DFT results

Crystal	Space group	Case	Functional	Result
cubic In$_{3}$Sn	Pm$\bar{3}$m	-	PET-OMat-S (machine-learned potential)	V/N 27.7 Å³ per atom
hexagonal TaZn$_{3}$	P$\bar{6}$m2	-	DFT-PBEsol	lowest zone-center optical phonon frequency (negative if imaginary) 73.19 cm-1; ab-plane electron-phonon resistivity at 300 K 23.06 micro-ohm cm; phonon resistivity ρ$_{ph}$ parallel to c at T = 300 K 54.89 micro-ohm cm; total EPC strength λ 1.012; average distance an electron travels between collisions at 300 K 4.626 nm
monoclinic Ba$_{2}$AuIn$_{3}$	Cm	at a pressure of 2 GPa	DFT-PBEsol	average DOS within approximately ±0.2 eV of the Fermi level 0.735 states/eV per atom
SnGe7Si4	P1	+1.6% biaxial strain in the (001) plane, other dimensions held	MACE-MPA-0 (machine-learned potential)	energy difference ΔE with respect to the unstrained lattice 6.058 meV/atom; average in-plane normal stress (+ tensile, − compressive) 2.514 GPa